{"formula": "rhombohedral Sc₂BaSnO₆", "sg": "R3, rhombohedral", "case": "same cell size and shape as Sc₂PbSnO₆", "xc": "r²SCAN", "average nearest-neighbor distance [Å]": 2.100, "mean bond length between the Ba site and its 6 nearest neighbours [Å]": 2.718}
{"formula": "Cs2Sb2STe2Se", "sg": "P1", "case": "on the lattice of Rb2Sb2STe2Se", "xc": "r²SCAN", "average nearest-neighbor distance [Å]": 2.827, "mean bond length between the Cs site and its 5 nearest neighbours [Å]": 3.609}
{"formula": "tetragonal Nb₂MoCo", "sg": "P4/mmm, tetragonal", "case": "ε = +3.6% along [001], all other strain components zero", "xc": "r²SCAN", "average nearest-neighbor distance [Å]": 2.760, "shortest Mo–X distance (X in the first shell) [Å]": 2.775, "maximum first-shell Mo–neighbour separation r_max [Å]": 3.196}
{"formula": "Cs2NbF4", "sg": "I4/mmm", "case": "on the lattice of Cs2VF4", "xc": "r²SCAN", "average nearest-neighbor distance [Å]": 2.389, "mean bond length between the Nb site and its 6 nearest neighbours [Å]": 2.156}
{"formula": "tetragonal GeSiC₂", "sg": "P4̄m2, tetragonal", "case": "+2.4% biaxial (001) strain at constant perpendicular cell length", "xc": "r²SCAN", "average nearest-neighbor distance [Å]": 1.945, "shortest Si–X distance (X in the first shell) [Å]": 1.927, "maximum first-shell Si–neighbour separation r_max [Å]": 1.927}
{"formula": "Mn2C", "sg": "I4/mcm", "case": "on the lattice of Mn2B", "xc": "r²SCAN", "average nearest-neighbor distance [Å]": 2.092, "mean bond length between the C site and its 10 nearest neighbours [Å]": 2.103}
{"formula": "orthorhombic KSiO₂H", "sg": "Cmcm, orthorhombic", "case": "same cell size and shape as KCO₂H", "xc": "PBEsol", "average nearest-neighbor distance [Å]": 1.747, "mean bond length between the Si site and its 3 nearest neighbours [Å]": 1.528}
{"formula": "CaInGe", "sg": "C2/m", "case": "on the lattice of SrInGe", "xc": "r²SCAN", "average nearest-neighbor distance [Å]": 2.949, "mean bond length between the Ca site and its 12 nearest neighbours [Å]": 3.510}
{"formula": "tetragonal CaCuO₂", "sg": "P4/mmm, tetragonal", "case": "+1.6% biaxial (110) strain at constant perpendicular cell length", "xc": "r²SCAN", "average nearest-neighbor distance [Å]": 2.077, "shortest Cu–X distance (X in the first shell) [Å]": 1.932, "maximum first-shell Cu–neighbour separation r_max [Å]": 1.932}
{"formula": "tetragonal PtPdNi₂Si₂", "sg": "P4mm, tetragonal", "case": "ε = +1.6% along [001], all other strain components zero", "xc": "r²SCAN", "average nearest-neighbor distance [Å]": 2.339, "shortest Pt–X distance (X in the first shell) [Å]": 2.402, "maximum first-shell Pt–neighbour separation r_max [Å]": 2.998}
{"formula": "cubic platinum(IV) selenide", "sg": "Fd3̄m, cubic", "case": "same cell size and shape as PtS₂", "xc": "r²SCAN", "average nearest-neighbor distance [Å]": 2.477, "mean bond length between the Se site and its 3 nearest neighbours [Å]": 2.477}
{"formula": "trigonal CrGa₂Se₄", "sg": "P3̄m1, trigonal", "case": "same cell size and shape as CrGa₂S₄", "xc": "r2SCAN+rVV10", "average nearest-neighbor distance [Å]": 2.364, "mean distance between the Se site and its first-shell neighbors [Å]": 2.429}
{"formula": "tetragonal BaMgSiSn₂", "sg": "I4̄m2, tetragonal", "case": "same cell size and shape as BaMgGaSn₂", "xc": "r²SCAN", "average nearest-neighbor distance [Å]": 3.032, "mean bond length between the Si site and its 4 nearest neighbours [Å]": 2.865}
{"formula": "rhombohedral Sc₂Ga₂AlN₅", "sg": "R3m, rhombohedral", "case": "same cell size and shape as In₂Ga₂AlN₅", "xc": "r²SCAN", "average nearest-neighbor distance [Å]": 1.982, "mean bond length between the Sc site and its 4 nearest neighbours [Å]": 2.082}
{"formula": "ReRh2", "sg": "Cmcm", "case": "+2% biaxial strain in the (010) plane, other dimensions held", "xc": "r²SCAN", "average nearest-neighbor distance [Å]": 2.688, "shortest Re–X distance (X in the first shell) [Å]": 2.690, "maximum first-shell Re–neighbour separation r_max [Å]": 2.757}
{"formula": "rhombohedral Ga₂Al₂P₃Sb", "sg": "R3m, rhombohedral", "case": "under +2.25% shear between [0001] and [11̄00]", "xc": "HSE06", "average nearest-neighbor distance [Å]": 2.396, "shortest Al–X distance (X in the first shell) [Å]": 2.368, "maximum first-shell Al–neighbour separation r_max [Å]": 2.555}
{"formula": "tetragonal In₃PSb₂", "sg": "I4̄m2, tetragonal", "case": "same cell size and shape as In₃AsSb₂", "xc": "r²SCAN", "average nearest-neighbor distance [Å]": 2.749, "mean bond length between the P site and its 4 nearest neighbours [Å]": 2.662}
{"formula": "monoclinic TeSe₃O₁₂", "sg": "P2, monoclinic", "case": "under +4.5% shear between [001] and [010]", "xc": "r²SCAN", "average nearest-neighbor distance [Å]": 1.802, "shortest Se–X distance (X in the first shell) [Å]": 1.765, "maximum first-shell Se–neighbour separation r_max [Å]": 1.892}
{"formula": "trigonal CoPd₂Si₆", "sg": "P3̄m1, trigonal", "case": "same cell size and shape as CoNi₂Si₆", "xc": "r²SCAN", "average nearest-neighbor distance [Å]": 2.256, "mean bond length between the Pd site and its 8 nearest neighbours [Å]": 2.355}
{"formula": "rock-salt burnt lime", "case": "under +1.5% shear between [110] and [001]", "xc": "r²SCAN", "average nearest-neighbor distance [Å]": 2.405, "shortest Ca–X distance (X in the first shell) [Å]": 2.405, "maximum first-shell Ca–neighbour separation r_max [Å]": 2.405}
{"formula": "CrTiSiC3", "sg": "P3m1", "case": "on the lattice of WTiSiC3", "xc": "r²SCAN", "average nearest-neighbor distance [Å]": 1.955, "mean bond length between the Cr site and its 4 nearest neighbours [Å]": 1.985}
{"formula": "tetragonal Pd₄CuIn₃", "sg": "P4/mmm, tetragonal", "case": "same cell size and shape as Pd₄CuAl₃", "xc": "r²SCAN", "average nearest-neighbor distance [Å]": 2.606, "mean distance between the In site and its first-shell neighbors [Å]": 2.783}
{"formula": "monoclinic Ag₂Pb₂S₃", "sg": "C2/m, monoclinic", "case": "same cell size and shape as Na₂Pb₂S₃", "xc": "HSE06", "average nearest-neighbor distance [Å]": 2.682, "mean bond length between the Ag site and its 4 nearest neighbours [Å]": 2.717}
{"formula": "hexagonal SrCuP", "sg": "P6₃/mmc, hexagonal", "case": "same cell size and shape as BaCuP", "xc": "r²SCAN", "average nearest-neighbor distance [Å]": 2.726, "mean bond length between the Sr site and its 12 nearest neighbours [Å]": 3.339}
{"formula": "zinc-blende aluminium arsenide", "case": "under +4.5% shear between [001] and [110]", "xc": "r²SCAN", "average nearest-neighbor distance [Å]": 2.437, "shortest Al–X distance (X in the first shell) [Å]": 2.437, "maximum first-shell Al–neighbour separation r_max [Å]": 2.482}
{"formula": "trigonal ScCu₃Ga₂O₆", "sg": "P3̄m1, trigonal", "case": "same cell size and shape as ScCu₃In₂O₆", "xc": "r²SCAN", "average nearest-neighbor distance [Å]": 1.944, "mean bond length between the Ga site and its 6 nearest neighbours [Å]": 2.121}
{"formula": "GaAl2As2Sb", "sg": "I-4m2", "case": "+2.25% uniaxial strain along [100], other dimensions held", "xc": "r²SCAN", "average nearest-neighbor distance [Å]": 2.522, "shortest Al–X distance (X in the first shell) [Å]": 2.492, "maximum first-shell Al–neighbour separation r_max [Å]": 2.650}
{"formula": "rhombohedral FrRb₂Ag₃As₂", "sg": "R3̄m, rhombohedral", "case": "same cell size and shape as FrRb₂Ag₃Sb₂", "xc": "HSE06", "average nearest-neighbor distance [Å]": 3.087, "mean bond length between the As site and its 3 nearest neighbours [Å]": 2.573}
{"formula": "TaTiSi2", "sg": "Amm2", "case": "on the lattice of ZrTiSi2", "xc": "r²SCAN", "average nearest-neighbor distance [Å]": 2.545, "mean bond length between the Ta site and its 7 nearest neighbours [Å]": 2.715}
{"formula": "tetragonal BiCuSeO", "sg": "P4/nmm, tetragonal", "case": "+1.5% biaxial (001) strain at constant perpendicular cell length", "xc": "PBEsol", "average nearest-neighbor distance [Å]": 2.417, "shortest O–X distance (X in the first shell) [Å]": 2.338, "maximum first-shell O–neighbour separation r_max [Å]": 2.338}
{"formula": "AlBN2", "sg": "P-4m2", "case": "+1.5% shear strain between [100] and [001]", "xc": "r²SCAN", "average nearest-neighbor distance [Å]": 1.688, "shortest B–X distance (X in the first shell) [Å]": 1.636, "maximum first-shell B–neighbour separation r_max [Å]": 1.663}
{"formula": "rhombohedral Pt₄S₇Te", "sg": "R3m, rhombohedral", "case": "same cell size and shape as Mo₄S₇Te", "xc": "PBEsol", "average nearest-neighbor distance [Å]": 2.364, "mean distance between the Pt site and its first-shell neighbors [Å]": 2.349}